Calculated properties

According to r2SCAN meta-GGA, a Ti atom (bonded to 5 N at 1.93 to 2.14 Å; 2.3 Å from the defect's centre; 0.3 Å into the electrode from the electrode's outer plane) at an O vacancy (2.1 Å into the amorphous Al2O3 from the electrode's outer plane) in a stack of amorphous Al2O3 capacitor with TiN(001) electrodes and 5.2 excess O atoms per nm² (remark: one small model of the interface; the stack has a lower, rebuilt form) has a Bader charge of Ti (ground state) of 1.88 e.